Formula & Space group & Case & Functional & Remark & Formation energy [eV] \\
\hline
HgYb & No. 221 & neutral Yb on the Hg site, supercell of 32 atoms, under ytterbium-rich conditions & optPBE-vdW & doubtful: it includes the strain energy of another functional's geometry & 0.28 \\
InLa$_2$Zn & No. 123 & neutral In vacancy, pure-element reservoirs, 32-atom supercell & vdW-DF3-opt1 & doubtful: it includes the strain energy of another functional's geometry & 1.69 \\
NbTa$_6$ & No. 148 & neutral Nb on the Ta site, supercell of 35 atoms, under tantalum-rich conditions & r2SCAN & doubtful: the reference from which the result counts may be unsound & -0.06 \\
Fe$_2$Ni$_3$Pt$_3$ & No. 47 & neutral Pt on the Ni site (site 3 of 3), pure-element reservoirs, 32-atom supercell & r2SCAN & - & 0.23 \\
AlGaN$_3$Sc & No. 36 & neutral interstitial H, pure-element reservoirs, 24-atom supercell & HSE06 & doubtful: it includes the strain energy of another functional's geometry & 2.12 \\
monoclinic sodium hexafluoroferrate & - & neutral interstitial H, pure-element reservoirs, 40-atom supercell & r2SCAN & - & 1.09 \\
Al$_2$MgSe$_4$ & No. 111 & neutral Se on the Mg site, pure-element reservoirs, 28-atom supercell & rev-vdW-DF2 & doubtful: it includes the strain energy of another functional's geometry & 3.88 \\
AgB$_2$Ba$_2$O$_6$ & No. 12 & neutral Ag vacancy, pure-element reservoirs, 66-atom supercell & PBEsol & - & 0.64 \\